Simulation summary

[PBE+D3(BJ)] titanium disulphide (P-3m1, no. 164), +0.75% uniaxial strain along [11-20]: mean lateral strain ε_lat = -0.134 %
[LDA] manganese aluminium boride MAB phase, spins alternating (001) planes (remark: doubtful: it includes the strain energy of another functional's geometry): energy referenced to the solution from a ferromagnetic initial guess = -8.77 meV per Mn atom
[rev-vdW-DF2] hafnium(III) chloride (P-31m, no. 162): ΔE_f = -1.8 eV per atom [experimental value: HfCl3 (phase not stated): formation enthalpy = -195 kcal/mol (298 K)]
[LDA] Ni6PtMn (P4/mmm, no. 123), at 10 GPa: electronic DOS in a window of about ±0.2 eV centered on the Fermi energy = 1.624 states/eV per atom, spin polarisation of the electronic states near the Fermi level = -28.13 %, maximum local spin moment = 2.825 μ_B
[GGA-PBEsol] CuInO (C2/c, no. 15), at 10 GPa (remark: doubtful: the average over energy may be far from the value at the Fermi level itself, and can even change the other way): electronic DOS in a window of about ±0.4 eV centered on the Fermi energy = 0.199 states/eV per atom
[PBEsol+U] ordered Cd0.75Mg0.25S0.75Se0.25 (R3m, no. 160): mean high-frequency relative permittivity = 5.917, directionally averaged long-wavelength refractive index = 2.433
[WC] PdPtNi2 (C2/m, no. 12), -2% biaxial strain in the (001) plane: electronic DOS in a window of about ±0.2 eV centered on the Fermi energy = 1.449 states/eV per atom, average electron speed at the Fermi level = 2.627 10⁵ m/s, spin polarisation of the electronic states near the Fermi level = -68.26 %, maximum local spin moment = 0.773 μ_B
[GGA-PBE] Hf3Ti5Si8 (Pm), +1% biaxial strain in the (001) plane: average volume per atom = 16 A^3/atom
[r²SCAN] ReMoV2S8, 2D slab, +1.5% uniaxial strain in its plane, at right angles to a shortest lattice vector: WF = 5.9 eV
[revPBE+D3(BJ)] Cs2FBr (R-3m, no. 166), on the lattice of Cs2FCl: theoretical minimum direct band gap = 4.831 eV
[GFN1-xTB (tight binding)] Si5CGe4 (R3m, no. 160), +3% uniaxial strain along [1-100], other dimensions held: theoretical band-gap energy = 0.0 eV
[GGA-PBE] BiGaAg3Ni3 (Pmm2, no. 25), at 10 GPa: electronic DOS in a window of about ±0.2 eV centered on the Fermi energy = 0.597 states/eV per atom